Computed values

crystal, symmetry, case, theory, remark, result, measured
defect chalcopyrite zinc indium selenide, -, -, LDA, doubtful: it includes the strain energy of another functional's geometry, E_form -0.54 eV per atom, -
ordered Mg0.75Zn0.25O, Pm-3m, -1% biaxial strain in the (001) plane, rigid-ion Morse (force field), -, volume 9.3 Å³ per atom, -
orthorhombic PtSi, Pnma, -1.6% uniaxial strain along [001], PBE, -, maximum first-shell Si–neighbour separation r_max 2.902 angstrom; average Poisson strain 0.567 %, -
gallium(II) sulfide (GaS), -, "freestanding sheet, +1.5% uniaxial strain in its plane, at right angles to a shortest lattice vector", HSE06@PBE, -, calculated band gap E_g 3.25 eV, -
ordered Zr0.5Ti0.5O2, Pmn2_1, -, PBEsol, doubtful, direction-averaged hole mass m_h (harmonic mean) 4.482 m0, -
LaBiAl2O6, P4/mmm, -, r²SCAN+D3(BJ)-ATM, doubtful, direction-averaged hole mass m_h (harmonic mean) 1.228 m0, -
NbRh6Ge6, P6/mmm, -, PBEsol, -, cell length a 5.351 angstrom; c 7.850 angstrom; D_calc 9.778 g/cm³; mean nearest-neighbour distance 2.520 angstrom, -
manganese monosilicide (MnSi), F-43m, -, SevenNet-l3i5 (machine-learned potential), -, energy per atom referenced to the P213 structure 1299 meV/atom, -
Sc2GaN3, I4/mmm, -, PBEsol, -, volume 10.7 Å³ per atom, -
Si2N2O, Cmc21, -, PET-OMAD-S (machine-learned potential), without LO-TO splitting, top zone-centre optical mode 1055 1/cm, -
AgAu4Pd, P-6m2, at 12 GPa, r²SCAN, -, N(E) within ~0.2 eV of E_F 0.300 states/eV per atom, -
Ca8ZnCdO10, R-3m, -, MACE-MPA-0 (machine-learned potential), -, minimum optical phonon frequency ω_min at the Γ point (imaginary modes negative) 43.11 1/cm, -
GaBSb2, P-4m2, -, optB88-vdW, -, volume 24.2 Å³ per atom, -
InGa2N3, P3m1, -, PBEsol, -, volume 12.7 Å³ per atom, -
Hf3ZrO8, Amm2, +0.8% biaxial strain in the (001) plane, PBE, -, strain energy 2.267 meV/atom; average in-plane stress (σ_xx + σ_yy)/2 (tensile > 0) 4.352 GPa, -
HfSnS3Se, -, sheet, LDA, -, E_form -0.94 eV per atom, -
Sc2AlN3, Immm, -, PET-MAD-S 1.6 (machine-learned potential), -, bulk elastic modulus 211 GPa, -
AuSn2, Fm-3m, -, PBE, doubtful, average electron speed at the Fermi level 9.311 10⁵ m/s, -
L12 Ag3In, Pm-3m, -, LDA, -, bulk elastic modulus 120 GPa, -
SnZn2SeTe2, P-3m1, -, LDA, -, E_form -0.25 eV per atom, -
ferroelectric lithium tantalate, -, -1.6% uniaxial strain along [0001], PBE, -, calculated band gap E_g 3.90 eV, unstrained LiTaO3 (R3c): band gap = 4.7 eV
ZnTe, F-43m, -, LDA, doubtful: it includes the strain energy of another functional's geometry, energy difference ΔE with respect to the wurtzite phase -7.27 meV/atom, -
SrCaTi2O6, P4/mmm, on the lattice of SrCaHf2O6, r²SCAN, doubtful, m_e* 0.70 m0, -
ScZnAlO4, R3m, -1% biaxial strain in the (0001) plane, PBEsol, without LO-TO splitting, top zone-centre optical mode 690 1/cm, -